Simulation summary

According to PBEsol, rocksalt SrO in No. 225 has a compression modulus of 94 GPa. Measurements on it find a bulk modulus of 88 GPa (rocksalt, adiabatic).